DFT results

[r²SCAN] rhombohedral MgTi₄O₈ [R-3m, #166], -1.6% biaxial strain in the (0001) plane: density of states N(E) averaged over approximately EF ± 0.4 eV = 0.335 states/eV per atom, elastic strain energy = 6.856 meV atom⁻¹, mean in-plane stress (negative in compression) = -5.846 GPa
[PBE+U] tetragonal Sr₂FeSb₂O₆ [I4/mmm, #139]: formation energy from the elements = -2.02 eV per atom
[PBE+D3] rhombohedral Pb₂CGe [R3m, #160], +1.8% shear strain between [0001] and [1-100] (remark: doubtful): average Fermi velocity = 8.167 10⁵ m/s
[PW91] cubic SZO: calculated minimum direct energy gap = 3.612 eV
[GGA-PBEsol] orthorhombic FePtPdNi [Pmmm, #47]: average Fermi velocity = 3.264 10⁵ m/s, spin polarisation in the vicinity of the Fermi level = -54.04 %, largest local magnetic moment (spin contribution) = 3.198 μ_B
[rev-vdW-DF2] tetragonal Pb₂SSe [P4/nmm, #129], started as Pmn21: average volume per atom = 28.0 Å³/atom
[r²SCAN] cubic perovskite CaHfO3 [Pm-3m], at 3 GPa: conduction-band effective mass = 0.51 m₀
[SevenNet-l3i5 (machine-learned potential)] tetragonal zinc tin arsenide [P-4m2, #115]: Debye characteristic temperature from elastic data = 214.5 K; vs observed: ZnSnAs2 (chalcopyrite, I-42d): Debye temperature = 271 K (calorimetric, 0 K value, low-temperature specific heat)